Simulation summary

Formula & Space group & Theory & Remark & Result \\
\hline
InGaScAlO6 & Cm & PBE & doubtful & hole mass (harmonic mean over directions) 4.612 m_e \\
Mg4SnGeSi2N8 & P1 & LDA & doubtful & hole mass (harmonic mean over directions) 2.485 m_e \\
ZnCd7S4Se3Te & Pm & PBE & - & hole mass (harmonic mean over directions) 0.219 m_e; energy of mixing from Cd8S4Se3Te and Zn8S4Se3Te in the Pm structure -3.514 meV/atom \\
Sn2Ge6S3Se5 & Pm & PBE & - & hole mass (harmonic mean over directions) 0.340 m_e \\